URh2Si2 (I4/mmm), +2.4% biaxial strain in the (110) plane | DFT (PBEsol) | total magnetic moment per atom: 0.00 μB/atom
strontium iron bismuth oxide SrFeBi₂O₆ (No. 146), spins 120° spiral | DFT (PBEsol) | total magnetic moment per atom: 0.00 μB/atom
CeK₃As₂S₈ (No. 14) | PBEsol+SOC | total magnetic moment per atom: 0.07 μB/atom
TiP (titanium phosphide) (No. 109) | hybrid DFT (HSE06) | total magnetic moment per atom: 0.42 μB/atom